crystal & symmetry & system & functional & result \\
\hline
cubic FeAlLa$_2$O$_6$ & Fm-3m, No. 225 & periodic 1/1 multilayer & MACE-MPA-0 (machine-learned potential) & VRH shear modulus G 97.93 GPa; Hill-averaged Young's modulus 244.8 GPa; ν$_H$ 0.250; polycrystalline longitudinal elastic wave velocity v$_l$ 6.712 km/s; transverse sound velocity v$_t$ of the polycrystalline aggregate 3.875 km/s; Debye temperature from elastic constants 565.4 K \\
orthorhombic ZnIr$_2$La$_2$ & Immm, No. 71 & - & PBEsol & V/N 21 Å³ per atom \\